- Cl18Pb2SiZn3, isolated sheet: rSCAN calculated energy band gap 1.84 eV